compound, system, method, remark, result
t-Hf0.5Zr0.5O2:Fe (P42/nmc) with 18.8% Fe on the cation sublattice and 4.69% charge-compensating V_O on the O sublattice, "zero stress, one Hf13Zr13Fe6O61 special quasirandom structure (SQS)", HSE06 on r2SCAN+rVV10 geometries, "not checked against measurements; the tetragonal cell is distorted, and is tetragonal only on average", "highest occupied level relative to that of the polar Pca2_1 phase, aligned at the anions 0.05 eV; anion-aligned conduction band edge, with the polar Pca21 phase's conduction band edge as zero 0.26 eV"
bare Cu(111) surface, "tetrakis(dimethylamido)hafnium adsorbed on a full inhibitor layer of trichloro(propyl)silane (bound by Si(nPr)Cl3 → SiC3H7Cl2* + Cl*; 2.0 per nm²), less one molecule per cell,, supercell area of 1.48 nm²", transition-state theory on rev-vdW-DF2//r2SCAN+rVV10, not checked against measurements; with estimated vibrations, Arrhenius activation energy for molecular desorption (250 °C) 1.00 eV; common logarithm of k_des in s⁻¹ for the molecularly adsorbed species leaving intact at 150 °C 7.2; common logarithm of k_des in s⁻¹ for the molecularly adsorbed species leaving intact at 250 °C 9.5; common logarithm of k_des in s⁻¹ for the molecularly adsorbed species leaving intact at 350 °C 11.0
the aqueous oxidation of the Si-Si bond of SiH2(SiH3)-SiH3 (a cluster model of silicon) by H2O2, "3 further explicit waters, etchant at 1 mol/L, multistep oxidation", ωB97M-V/SMD//B3LYP-D4, this method missed its lab check, "electronic energy of the reactant complex relative to the isolated reactants -19.3 kJ/mol; TS1 electronic energy relative to infinitely separated reactants (Si-O bond forming, 2 H transfers) 63.1 kJ/mol; electronic energy of the intermediate relative to the separated reactants (with the bond whole) 57.5 kJ/mol; electronic energy of the second transition state relative to the separated reactants (Si-O forms, Si-Si breaks, O-O breaks and H transfer) 82.8 kJ/mol; electronic energy of the exit-channel complex relative to the separated-reactant asymptote -520.0 kJ/mol"
MoO2Cl2 adsorbate on the clean (111) surface of iridium, associative (non-dissociative) adsorption at 0.98 nm⁻², r2SCAN+rVV10, "partly dissociated, with a bond stretched by over 18%; at best metastable, as a reacted form is lower in r2SCAN+rVV10", net QTAIM charge of the adsorbate -0.43 e; adsorption-induced work function change 0.20 eV
surface-hydroxylated m-HfO2(-111) (2.3 OH_t and 2.3 OH_br per nm²), "C atom (bonded to 3 H and O; one of 3 alike) of intact adsorbed SiPh(OMe)3, coverage = 0.76/nm2", PBEsol ΔSCF on r2SCAN+rVV10 geometries, "its lab check passed, but had no case like this", "C 1s core-level binding energy (CLBE, from the surface's pre-adsorption vacuum level, aligned to one measured peak) 291.09 eV"
H2_i molecule in a-In-Ga-Zn-O at an In:Ga:Zn atomic ratio of 3:1:1, -, HISS, a learned potential made the glass; not checked against measurements, "σ of the lowest single-step E_a over void-adjacent sites (H2 → M–H + O–H, q = 0) 0.25 eV; scatter (one standard deviation) among sites beside voids of the barrier for the easiest single jump of H2 to another position in charge state 0 0.53 eV"
gas-phase reaction [AlMe2F]2 → 2 AlMe2F, -, a collision-limit estimate on PBE0-D3(BJ), not checked against measurements, upper bound on log10(k∞/s⁻¹) at 200 °C 0.8; upper bound on log10(k∞/s⁻¹) at 300 °C 4.2; upper bound on log10(k∞/s⁻¹) at 400 °C 6.6
clean TiN(100) surface, "reaction CF3C2H4SH → C3H4F3S* + H* (by S-H scission, on the surface's metal atoms), 1.16 nm² periodic slab, gas held at 10 Pa", transition-state theory on r2SCAN+rVV10, this method missed its lab check on sticking probabilities; a structure isn't fully relaxed, "Arrhenius E_a of the reaction from the adsorbed state at 250 °C 0.44 eV; log10 of the forward prefactor in s⁻¹ at 250 °C, with the adsorbed state as the initial state 13.2; log10 k_fwd (k_fwd in s⁻¹, adsorbed reactant) at 250 °C 8.9; log10 k_r (reverse reaction, k_r in s⁻¹) at 250 °C 4.4; log10 of the reactive sticking probability at 250 °C -0.4"